Computed values

InGaZnO4 with an amorphous structure, Ga atom (neighbours O at 1.81, 1.85 and 1.88 Å; H at 1.60 Å; nearest metal Ga at 2.90 Å; 1.6 Å from the defect) at an O vacancy holding one H (charge +1; as H on metal; the missing O was bonded to 1 In, 2 Ga and 1 Zn; nearest metals Ga at 1.8 Å, Zn at 2.1 Å, In at 2.3 Å, Ga at 2.3 Å and Ga at 3.4 Å)
functional: HSE06 on r2SCAN geometries
remark: such values missed their lab check; a learned potential made the glass
gallium-71 quadrupolar coupling C_Q: 8.5 MHz
EFG asymmetry parameter η: 0.50